Simulation summary

The (100) surface plane of ordered In0.4Ga0.6Sb (space group No. 119) (thickness t = 8.9 Å) was studied in HSE06 hybrid DFT, where its E_surf equals 0.46 J/m².
Within HSE06 hybrid DFT, an Ag dopant on a Pd site (Ag_Pd) (next to 6 Pd and 8 Sc) in Sc-Rh-Pd compound Sc4RhPd3 (space group No. 123) (substituted fraction x = 1/12) is found to have a substitution energy E_sub of 1.56 eV.
EuZn2Si2 (europium zinc silicide) (space group No. 69) was studied in PBEsol+D3(BJ)+U, where its DOS within ~0.4 eV of E_F equals 0.267 states/eV per atom, its DOS spin polarization near E_F equals 14.10 % and its maximum local spin moment equals 6.706 μB.
Within DFT-LDA, V3C2 (vanadium carbide) (space group No. 63) (remark: doubtful: it includes the strain energy of another functional's geometry) is found to have a formation energy of -0.58 eV atom⁻¹.